Compound	Space group	Case	Functional	Remark	Result	observed
Pb2HfTiO6	P4mm	-	HSEsol	-	calculated VBM–CBM gap 2.9 eV	-
Ga1 In2 O6 Sc1	R3, no. 146	-	DFT-PBEsol	-	static dielectric constant ε0 15	-
Fe4 Ni1	Fmmm, no. 69	-	EAM (force field)	-	lowest optical-branch frequency at the BZ center (negative for an imaginary mode) 27.88 cm-1	-
Hf5ZrN6	P-6m2	-	PET-OMAD-S (machine-learned potential)	-	Voigt–Reuss–Hill shear modulus 151.4 GPa; E_VRH 376.2 GPa; C11 458.7 GPa; C12 156.1 GPa; C13 122.4 GPa; C33 473.9 GPa	-
Mg2 O6 Si1 Ti1	R3, no. 146	Mg_Ti× center, supercell size: 40 atoms	DFT-r2SCAN	-	cell spin magnetic moment 1.999 μ_B; largest local magnetic moment (spin contribution) 0.257 μ_B	-
I1 P1 Zn2	-	S_P center in a sheet, 1 of 9 replaced	DFT-PBE	doubtful	electron affinity (EA) 3.6 eV	-
Ge2 Ni1 Ti1	Pmn2₁, no. 31	(100)-oriented surface, 5.8 Å thick film	SevenNet-0 (machine-learned potential)	-	surface energy per unit area 1.1 J/m^2	-
LiBC5	Amm2	-	PET-OMAD-S (machine-learned potential)	-	atomic volume 9 Å³ per atom	-
Al4 Li9	P1̄, no. 2	-	PBE+D3	-	mean density of states in a window of roughly ±0.4 eV centred on EF 0.255 states/eV per atom	-
alpha-quartz GeO₂	P3₁21, no. 152	N_O center, with 16.7% nitrogen	optB88-vdW	-	cell spin magnetic moment 1 μ_B; largest local magnetic moment (spin contribution) 0.779 μ_B	-
Co1 Fe1 Mn1	I4mm, no. 107	-	DFT-PBEsol	-	longitudinal acoustic velocity (polycrystalline average) 5.690 km s⁻¹; transverse sound velocity vt of the polycrystalline aggregate 3.300 km s⁻¹; Debye temperature from elastic constants 491.5 K	-
Al4 Au1 Pd1	R3̄m, no. 166	-	DFT-PBE	-	atomic volume 18 Å³ per atom	-
tetragonal LiInO₂	-	(100)-oriented surface, 10.8 Å thick film	DFT-PBE	-	electron affinity (EA) 3.6 eV	-
CoNiGeSi	Pmm2	(110) surface, 4.4 Å film	DFT-r2SCAN	-	surface energy per unit area 1.1 J/m^2	-
1T-HfS₂	P3̄m1, no. 164	Zr_Hf center, 1 of 9 replaced	HSE06+D3(BJ)	-	calculated maximum gap around the Fermi energy 1.605 eV; calculated gap between the highest occupied and lowest unoccupied levels 1.605 eV	HfS2 (P-3m1): band gap = 1.96 eV (n-type)
hcp K	P63/mmc	(0001) surface, 7.8 Å film	DFT-PBE	doubtful	mean nearest-neighbor separation 4.675 Å; shortest interatomic distance 4.675 Å	-